Calculated properties

According to CCSD(T)//ωB97X-D3(BJ), the dissociation of PO2Br into POBr and O in the gas phase (remark: not checked against measurements) has a dissociation energy at 0 K of 4.87 eV. According to ωB97M-V//ωB97X-D3(BJ), the dissociation of OsBr3 into OsBr2 and Br in the gas phase (remark: not checked against measurements) has a dissociation energy at 0 K of 2.33 eV. At the ωB97M-V//ωB97X-D3(BJ) level, the gas-phase dissociation MoOCl(NEtMe) → MoCl(NEtMe) + O (remark: not checked against measurements; a ground state's spin is unsure) shows a dissociation energy at 0 K of 6.46 eV. According to B2GP-PLYP-D3(BJ)//ωB97X-D3(BJ), the gas-phase dissociation AlCl3(py) → AlCl2(py) + Cl (py: pyridine) (remark: not checked against measurements) has a dissociation energy at 0 K of 5.33 eV. According to CCSD(T)//ωB97X-D3(BJ), the gas-phase dissociation CuCl(CNMe) → Cu(CNMe) + Cl (CNMe: methyl isocyanide) (remark: not checked against measurements) has a dissociation energy at 0 K of 5.34 eV. According to PBE0-D3(BJ)//ωB97X-D3(BJ), the dissociation of MnH(CO)4 into Mn(CO)4 and H in the gas phase (remark: not checked against measurements; a ground state's spin is unsure) has a dissociation energy at 0 K of 2.57 eV. According to r²SCAN-D4//ωB97X-D3(BJ), the gas-phase dissociation Si(SiMe3)Cl2 → Si(SiMe3)Cl + Cl (remark: not checked against measurements) has a dissociation energy at 0 K of 4.06 eV. According to ωB97M-V//ωB97X-D3(BJ), the gas-phase dissociation n-C6H14 → nPr + nPr (parent molecule: hexane) (remark: not checked against measurements) has a dissociation energy at 0 K of 3.73 eV. At the r²SCAN-D4//ωB97X-D3(BJ) level, the gas-phase dimer dissociation [ZnBr2]2 → 2 ZnBr2 (remark: not checked against measurements) shows a dissociation energy at 0 K of 0.93 eV. At the PBE0-D3(BJ)//ωB97X-D3(BJ) level, the gas-phase dissociation HfCpF2 → HfF2 + Cp (remark: not checked against measurements; the spin-orbit correction may lower a closed shell slightly too much) shows a dissociation energy at 0 K of 4.44 eV. According to PBE0-D3(BJ)//ωB97X-D3(BJ), the dissociation of MoCl2(CO) into MoCl(CO) and Cl in the gas phase (remark: not checked against measurements; a ground state's spin is unsure) has a dissociation energy at 0 K of 3.53 eV. According to B2GP-PLYP-D3(BJ)//ωB97X-D3(BJ), the gas-phase dissociation Rh(allyl)2 → Rh(allyl) + allyl (remark: not checked against measurements) has a dissociation energy at 0 K of 2.55 eV. At the PBE0-D3(BJ)//ωB97X-D3(BJ) level, the gas-phase dissociation SiMe(OMe) → Si(OMe) + CH3 (remark: not checked against measurements) shows a dissociation energy at 0 K of 3.06 eV. At the ωB97M-V//ωB97X-D3(BJ) level, vapor-phase Si(CF3) splitting into one silicon atom and CF3 (remark: not checked against measurements) shows a dissociation energy at 0 K of 2.93 eV. At the PBE0-D3(BJ)//ωB97X-D3(BJ) level, the gas-phase dissociation Fe(CO)3(OH2) → Fe(CO)3 + H2O (remark: not checked against measurements) shows a dissociation energy at 0 K of 0.75 eV. According to ωB97M-V//ωB97X-D3(BJ), the gas-phase dissociation GeMe3Cl → GeMe2Cl + CH3 (remark: not checked against measurements) has a dissociation energy at 0 K of 3.41 eV. According to PBE0-D3(BJ)//ωB97X-D3(BJ), the gas-phase dissociation Nb(OMe)2 → Nb(OMe) + OCH3 (remark: not checked against measurements) has a dissociation energy at 0 K of 4.99 eV. At the r²SCAN-D4//ωB97X-D3(BJ) level, the dissociation of OAc into CH3CO and O in the gas phase (parent molecule: the neutral radical of the acetato ligand) (remark: not checked against measurements) shows a dissociation energy at 0 K of 4.72 eV. At the B2GP-PLYP-D3(BJ)//ωB97X-D3(BJ) level, the gas-phase dissociation AlH3(py) → AlH2(py) + H (py: pyridine) (remark: not checked against measurements) shows a dissociation energy at 0 K of 3.43 eV. According to B2GP-PLYP-D3(BJ)//ωB97X-D3(BJ), the dissociation of SiH3I into SiH3 and I in the gas phase (remark: not checked against measurements) has a dissociation energy at 0 K of 3.10 eV. According to CCSD(T)//ωB97X-D3(BJ), the dissociation of RhF4 into RhF3 and F in the gas phase (remark: not checked against measurements) has a dissociation energy at 0 K of 2.69 eV. According to B2GP-PLYP-D3(BJ)//ωB97X-D3(BJ), gas-phase LaCl2(SH) fragmentation yielding LaCl2 and SH (remark: not checked against measurements) has a dissociation energy at 0 K of 3.94 eV. At the B2GP-PLYP-D3(BJ)//ωB97X-D3(BJ) level, the gas-phase dissociation SiCl3(OPh) → SiCl2(OPh) + Cl (remark: not checked against measurements) shows a dissociation energy at 0 K of 4.75 eV. According to CCSD(T)//ωB97X-D3(BJ), the dissociation of AlCl2(OSiH3) into AlCl(OSiH3) and Cl in the gas phase (remark: not checked against measurements) has a dissociation energy at 0 K of 5.02 eV.